Computed values

chlorine-on-oxygen substitutional defect in InGaZnO₄ (amorphous, 3 K/ps cooling), O site with Ga–O = 1.87 Å, Zn–O = 2.06 Å and In–O = 2.12 Å before defect formation by HSE06 (relaxed in HSE06) (remark: a learned potential made the glass; not checked against measurements; one site in one model) -> Fermi level, counted upwards from the conduction band minimum, at which the ion takes two electrons and parts into a neutral O vacancy and a distant ion (charge +1) 0.66 eV
F on O's site in amorphous In-Ga oxide (In:Ga = 1:2), at an O site originally bonded to Ga at 1.81 Å, Ga at 1.86 Å, In at 2.06 Å by DD-PBE0 (remark: a learned potential made the glass; not checked against measurements; one site in one model) -> Fermi level, counted upwards from the conduction band minimum, at which the ion takes two electrons and parts into a neutral O vacancy and a distant ion (charge +1) -0.09 eV